Computed values

Within DD-r²SCAN, C on Si's site next to interstitial H in alpha-quartz SiO2 in P3221 (net spin 1 μB at charge 0 and 0 μB at charge -1, in a metastable form at charge -1) (remark: it has rearranged away from the named sites; one charge is never the lowest (negative U); such values missed their lab check) is found to have a vertical emission energy if radiative (electron capture at charge 0) of 0.32 eV, a vertical photoionization energy (electron release from charge -1) of 4.64 eV, a vertical emission energy if radiative (hole capture at charge -1) of 5.94 eV and a vertical photoionization energy (hole release from charge 0) of 10.26 eV.
the reaction PtCl2(CO)2* → PtCl2(CO)* + CO* on Si-terminated PtSi(011) (axes b < a < c) precovered with 2.5 H per nm² (supercell area of 1.58 nm²) was studied in rev-vdW-DF2 (remark: this method missed its lab check on clean surfaces' barriers; a pose with a barely broken bond is lower; an adsorbed state may be short-lived; it may split as it lands; a lower path, on which other bonds change too, may exist), where its activation barrier from the adsorbed reactant equals 0.38 eV.
Within r2SCAN, an O atom (bonded to 1 In and 3 Zn; 2.73 Å from the defect) at an O vacancy (charge +2; the missing O was bonded to 2 In and 2 Zn; nearest metals Zn at 2.4 Å, In at 2.5 Å, Zn at 2.7 Å, In at 2.8 Å and Zn at 2.9 Å) in amorphous In-Zn oxide (In:Zn = 1:1) (remark: not checked against measurements; a learned potential made the glass; without the cell's charged background, about 0.2 eV higher per unit of positive charge; with the core hole its sign may differ) is found to have an initial-state O 1s binding-energy shift (relative to its element's mean in the defect-free film) of 0.38 eV and an initial-state O 1s binding-energy shift (relative to the same atom without the defect) of 0.04 eV.
An O atom (bonded to 2 In and 1 Ga; 3.43 Å from the defect) at an O vacancy holding one H (charge -1; as H on metal; the missing O was bonded to 2 In and 2 Ga; nearest metals In at 1.8 Å, Ga at 2.0 Å, In at 2.1 Å, Ga at 2.5 Å and Ga at 3.7 Å) in amorphous In-Ga-O with In:Ga = 1:2 was studied in HSE06 on r²SCAN geometries (remark: such values missed their lab check; a learned potential made the glass; metals trap two of the electrons, and in HSE06 such forms are almost never as stable as charge +1), where its quadrupole coupling C_Q of ¹⁷O equals 6.40 MHz.
An O atom (bonded to 3 La at 2.26 to 2.56 Å; 2.4 Å from the defect's centre; 5.3 Å into the amorphous La2O3 from the interface) at an O vacancy (charge +1; spin moment 1 μB; 3.5 Å into the amorphous La2O3 from the interface) in a stack of a-La2O3-coated a-HfO2 was studied in r²SCAN ΔSCF on HSE06 geometries (remark: atoms' shifts narrowly missed their lab check; one small model of the interface; the mean of any spin-split line), where its core-level O 1s binding-energy shift (relative to the same atom without the defect) equals 0.07 eV.
Within r2SCAN, vacancy-assisted rhodium migration in TiB2 in P6/mmm, No. 191 (substitutional on the Ti site, paired with V_Ti) (remark: this method missed its lab check; may not be converged with the cell's size) is found to have an activation energy of diffusion at a fixed vacancy concentration of 4.80 eV.
A Ga atom (bonded to 5 O at 1.84 to 2.02 Å) in amorphous Ga-Zn oxide (Ga:Zn = 2:1) (defect-free, quenched sample 7) was studied in HSE06 on r²SCAN geometries (remark: such values missed their lab check; a learned potential made the glass), where its quadrupole coupling C_Q of ⁷¹Ga equals -18.0 MHz.
Within r²SCAN ΔSCF, an In atom (neighbours O at 2.09, 2.23, 2.24, 2.34 and 2.58 Å; H at 1.83 Å; nearest metal In at 3.19 Å; 1.83 Å from the defect) at an O vacancy with one H 3.3 Å away (charge -1; as H on metal; the missing O was bonded to 3 In; the metals nearest to the vacant site are In at 1.4 Å, In at 1.9 Å, In at 2.3 Å, In at 3.1 Å and In at 3.8 Å) in amorphous In2O3 (remark: not checked against measurements; a learned potential made the glass; metals trap two of the electrons, and in HSE06 such forms are almost never as stable as charge +1; without the cell's charged background, about 0.2 eV higher per unit of positive charge) is found to have a core-level In 3d binding-energy shift (relative to its element's mean in the defect-free film) of 0.16 eV.
Within ωB97M-V/SMD//B3LYP-D4 with 12 explicit outer waters and a learned potential's vibrations, the aqueous conversion of [TaOF2(OH)2(H2O)]⁻ (octahedral, singlet) to [TaF2(OH)4]⁻ (octahedral, singlet) (balanced by liquid water) (remark: not checked against measurements; unsure by about 10 kJ/mol) is found to have a standard Gibbs energy change at 25 °C of 14.0 kJ/mol.
Within transition-state theory on r²SCAN+rVV10 with RPBE's prefactor, a single Ti adatom at an A step (with a square microfacet) of Co(0001) (remark: this method missed its lab check on barriers; the prefactor is assumed, and may be tenfold off) is found to have a rate per path of descending the step by a hop (25 °C) of 0.030 s⁻¹, a rate per path of descending the step by a hop (100 °C) of 19 s⁻¹, a rate per path of descending the step by a hop (250 °C) of 29000 s⁻¹ and a rate per path of descending the step by a hop (400 °C) of 1.7e+06 s⁻¹.
Within rev-vdW-DF2//r²SCAN+rVV10, the reaction Si-H* + Ni(iPr-amd)2 → Si-Ni(iPr-amd)* + HiPr-amd (ligand exchange on a hydrogen-ended surface; iPr-amd = N,N'-diisopropylacetamidinato) on 2×1-reconstructed Si(100) with each dimer atom terminated by one H (1.18 nm² supercell) (remark: not checked against measurements; a lower path may exist; a spin crossing wasn't calculated; crowded by its periodic images) is found to have an activation barrier (from the adsorbed state) of 1.30 eV, a transition-state energy (relative to the separated reactants) of -0.32 eV and a reverse barrier (from the adsorbed products) of 1.00 eV.
Within HSE06 at r²SCAN's lattice, phosphorus incorporated on the tellurium sublattice next to phosphorus incorporated on the tellurium sublattice in zinc-blende CdTe (charge +1, C2v symmetry, local vibrational mode: the 2nd highest of 5, shared by the defect's P and P) is found to have a harmonic wavenumber (64-site cell, one k-point) of 310 cm-1.
An O atom (in ClOW; bonded to W, and to W of the surface) of reacted WOCl4 (split into ClOW (on W) and 3 × Cl (on W)) on clean W(110) surface (surface coverage 0.88 nm⁻²) was studied in r²SCAN ΔSCF on r²SCAN+rVV10 geometries (remark: not checked against measurements; other products may be lower), where its core-level O 1s binding-energy shift (relative to O bonded to W in gaseous WOCl4, after adding the adsorbate-free surface's work function) equals -3.91 eV, its initial-state part of the O 1s shift (relative to O bonded to W in gaseous WOCl4, after adding the adsorbate-free surface's work function) equals -1.26 eV and its final-state (screening) part of the O 1s shift (relative to O bonded to W in gaseous WOCl4, after adding the adsorbate-free surface's work function) equals -2.65 eV.
An I atom (bonded to Si, and to Si of the surface; one of 2 alike) of intact adsorbed SiH2I2 on bare β-Si3N4 (0001) surface (surface coverage 0.67 nm⁻²) was studied in HSE06 ΔSCF on r²SCAN+rVV10 geometries (remark: not checked against measurements; the surface is metastable, as it has a lower form; at best metastable, as a reacted form is lower), where its core-level I 3d5/2 binding-energy shift (relative to I bonded to Si in gaseous SiH2I2) equals 0.41 eV.
the reaction ZrCp2Cl2* + SiH3* → ZrCp2Cl* + SiH3Cl* on Si-terminated ZrSi2(021) (axes c < a < b) was studied in rev-vdW-DF2 (remark: this method puts whole depositions too far uphill), where its reaction energy (each species adsorbed separately) equals 1.20 eV.
(001)-oriented polar orthorhombic Hf0.5Zr0.5O2 (space group Pca2_1) between short-circuited nitrogen-terminated TiN(111) electrodes (8 cation planes thick, ordered alloy, rock-salt TiN strained to fit the film, abrupt single-domain model, polarization counted from cubic fluorite, with 1 O removed for each outermost cation at its top interface, polarized away from the top interface, planes counted from the interface that the polarization points away from) was studied in r²SCAN+rVV10 (remark: not checked against measurements), where its density of states at the Fermi level in cation plane 1 equals 0.034 per eV per cation, its density of states at the Fermi level in cation plane 2 equals 0.0022 per eV per cation, its density of states at the Fermi level in cation plane 3 equals 0.00012 per eV per cation, its density of states at the Fermi level in cation plane 4 equals 8.9e-06 per eV per cation, its density of states at the Fermi level in cation plane 5 equals 6.6e-06 per eV per cation and its density of states at the Fermi level in cation plane 6 equals 6.3e-05 per eV per cation.